Computed values

When gaseous WH(CH3)(CO)5 is calculated with ωB97X-D3(BJ), the permanent dipole moment is 0.37 D.
When the reaction HCl(g) → Cl(surface) + 1/2 H2(g) on Ni(111) surface carrying 14.4 adsorbed chlorine atoms per nm², with no termination before adsorption (0.62 nm² cell) is calculated with r2SCAN+rVV10 (remark: this method missed its lab check; a rebuilt layer, which a real surface needn't reach; its electronic state is in doubt), the coverage-averaged reaction energy, 0 → this coverage is -0.76 eV.
When rutile TiO2 ((100) film at +3% biaxial strain, space group Pnn2, the ideal rutile cell's axes) is calculated with DFT-LDA (remark: not checked against measurements; the cell is polar, so this may be a frozen ferroelectric's response; undoped rutile TiO2 comes out much too soft), the ionic dipole moment per unit volume from formal charges is 22.1 μC/cm².
When the etch step *HfCl2 + *O + HF(g) + H2O(g) → *HfCl2-F + *O-H + H2O(g) (HF splitting its H-F bond over HfCl2 and O, with H2O as the proton's relay) on chlorinated monoclinic HfO2(-111), with 2.3 terminal Cl and 6.9 bridging Cl per nm² (at a site where one Hf atom starts bonded to O at 1.98, O at 2.03, O at 2.06, O at 2.17, O at 2.31, Cl at 2.42, Cl at 2.73 Å, 1.31 nm² cell) is calculated with r2SCAN+rVV10 (remark: includes the strain of a crowded layer), the transition-state Bader charge of the reacting Hf atom is 2.71 e and the transition-state Bader charge of the reacting F atom is -0.75 e.